| crystal | symmetry | case | method | calculated band gap [eV] |
|---|---|---|---|---|
| Au6Sn5 | C2/c | (001) biaxial strain, ε = -0.75% | AM05 | 0.00 |
| MnS6F2 | C2/m | alternating spin-up and spin-down (010) planes | HSE06 | 2.48 |